Simulation summary

monoclinic Pd3NiSe8 [C2/m, No. 12], substitutional chlorine impurity at the selenium site (ClSe) (site 2 of 3), on 1 of 24 sublattice sites
functional: rVV10
ΔE_sub: -0.49 eV

hexagonal ZrIrP [P-62m, No. 189]
functional: PBEsol
lowest optical phonon frequency at Γ (imaginary shown as negative): 66.46 cm⁻¹

rhombohedral HfZr2NbN4(11-20) surface [R3m, No. 160], d_slab = 7.9 Å
functional: r2SCAN+SOC
mean density of states in a window of roughly ±0.2 eV centred on E_F: 0.417 states/eV per atom

Mg3BN3 [P63/mmc], Pd substituting for B, 1 in 8
functional: optB86b-vdW
total spin moment m_s of the cell: 1.001 Bohr magnetons
maximum local spin moment: 0.445 Bohr magnetons

trigonal FrRb2Br3 [P-3m1, No. 164], neutral vacant francium site (VFr), periodic cell with 24 atoms
functional: LDA
remark: doubtful: the moment doesn't fit the electron count, so bands are partly filled on this k-mesh
total spin moment m_s of the cell: 0.759 Bohr magnetons
maximum local spin moment: 0.088 Bohr magnetons

rhombohedral Ir2CoPt [R3m, No. 160]
functional: MACE-MPA-0 (machine-learned potential)
enthalpy of formation: 0.03 eV per atom

monoclinic Au3Sn2Bi2(110) surface [C2/m, No. 12], d_slab = 8.1 Å
functional: HSE06
work function φ: 4.14 eV

Rb2NaRhF6 [Fm-3m]
functional: HSE06
calculated band gap E_g: 4.52 eV